According to DFT (r2SCAN), orthorhombic Mn₂B₃ (space group Cmcm) has a bulk modulus B of 171 GPa.
At the r2SCAN+rVV10 level, SbAsSe3 (space group Pnma) shows a bulk modulus B of 32 GPa.
At the DFT (r2SCAN) level, orthorhombic Ti₃H₂ (space group Immm) shows a bulk modulus B of 126 GPa.
At the DFT (r2SCAN) level, Ni2Ga2Si (space group P-3m1) shows a bulk modulus B of 159 GPa.
According to r2SCAN+rVV10, Ba2CaB6O12 (space group R-3) has a bulk modulus B of 61 GPa.
According to DFT (r2SCAN), Zr6Ni20P13 (space group P-6) has a bulk modulus B of 206 GPa.
At the DFT (PBEsol) level, CeCoSi3 (space group I4mm) shows a bulk modulus B of 135 GPa.
At the DFT (r2SCAN) level, tetragonal MgCdGe₂P₄ (space group I4̄) shows a bulk modulus B of 73 GPa.
At the DFT (r2SCAN) level, rhombohedral Na₄CdP₂ (space group R3̄m) shows a bulk modulus B of 26 GPa.
According to DFT (r2SCAN), triclinic RbHTeO₃ (space group P1̄) has a bulk modulus B of 16 GPa.
At the r2SCAN+rVV10 level, monoclinic Ga₂AlAsS₃ (space group Cm) shows a bulk modulus B of 48 GPa.
According to DFT (r2SCAN), tetragonal YCo₂Ge₂ (space group I4/mmm) has a bulk modulus B of 123 GPa.
At the r2SCAN+rVV10 level, monoclinic Hg₂Cd₂TeS₃ (space group C2) shows a bulk modulus B of 56 GPa.
At the DFT (r2SCAN) level, tetragonal CaMnFeGe₂ (space group I4̄m2) shows a bulk modulus B of 76 GPa.
According to DFT (r2SCAN), tetragonal Zr₅Au₃ (space group P4/mmm) has a bulk modulus B of 129 GPa.
According to DFT (r2SCAN), Mg4Rh3Au (space group I4/mmm) has a bulk modulus B of 121 GPa.
At the DFT (r2SCAN) level, Ti2NiSi2 (space group C2/m) shows a bulk modulus B of 171 GPa.
According to r2SCAN+U, monoclinic Co₂P₂O₇ (space group P2₁/c) has a bulk modulus B of 120 GPa.
At the DFT (r2SCAN) level, orthorhombic CaAlSiO₄(OH) (space group P2₁2₁2₁) shows a bulk modulus B of 146 GPa.
At the DFT (r2SCAN) level, tetragonal MnRh₄ (space group I4/m) shows a bulk modulus B of 229 GPa.
According to r2SCAN+U, NiMnF6 (space group R-3) has a bulk modulus B of 40 GPa.
At the DFT (r2SCAN) level, tetragonal Cs₂V₄O₉ (space group I4̄2d) shows a bulk modulus B of 43 GPa.
At the DFT (r2SCAN) level, Mn2AlN (space group P63/mmc) shows a bulk modulus B of 118 GPa.
According to DFT (PBEsol), Hf5Ge3 (space group P63/mcm) has a bulk modulus B of 143 GPa.
According to DFT (r2SCAN), rhombohedral AlTiN₂ (space group R3̄m) has a bulk modulus B of 281 GPa.
At the DFT (r2SCAN) level, Sr(OH)2 (space group Pnma) shows a bulk modulus B of 43 GPa.
At the DFT (r2SCAN) level, tetragonal Ga₂GeTe (space group I4̄2d) shows a bulk modulus B of 53 GPa.
According to r2SCAN+U, triclinic CaLaFeSbO₆ (space group P1) has a bulk modulus B of 147 GPa.
At the DFT (r2SCAN) level, Nb2Cr2C3 (space group P4/mmm) shows a bulk modulus B of 231 GPa.
According to r2SCAN+rVV10, monoclinic Tl₂Ge₂Se₅ (space group C2/c) has a bulk modulus B of 21 GPa.
According to DFT (r2SCAN), hexagonal ThFe₄B (space group P6/mmm) has a bulk modulus B of 149 GPa.
At the DFT (r2SCAN) level, ScGa (space group Cmcm) shows a bulk modulus B of 83 GPa.